Calculated properties

At the hybrid DFT (HSE06) level, the oxygen monovacancy in the near-interface region of nitrogen-incorporated SiO$_2$ on the 4H-SiC polar faces (0.9 Å into the amorphous SiO2 from interface 1, the Si face, (0001), of 4H-SiC against nitrided SiO2, at a site bonded to 2 Si) (remark: one site in one model; shallow levels aren't counted) shows a favoured charge state with the Fermi energy at the 4H-SiC VBM of 2 e and a lowest-formation-energy charge state at the 4H-SiC conduction band minimum of 0.00 e.